Compound & Symmetry & System & Method & Average distance from Hf to its 6 nearest neighbors [angstrom] \\
\hline
orthorhombic W₂HfTiO₈ & Pmma, #51 & 2/2 superlattice & PBE & 2.077 \\